Calculated properties

crystal & case & functional & remark & (+2/+1) charge transition level above the VBM of amorphous ZrO$_2$ [eV] \\
\hline
O vacancy in the vicinity of the a-Al$_2$O$_3$/a-ZrO$_2$ interface & site in the amorphous Al$_2$O$_3$ film, 0.5 Å off interface 2, bonds to 2 aluminum and 1 zirconium & TASK & one site in one model; a nearby site is lower; a lower state of another sort isn't counted; a lower structure may be missing; the same calculation in HSE06 missed its lab check & 2.78 \\